First-principles data

* KWOsO6 in P312: SCAN net magnetization 0.33 μ_B/atom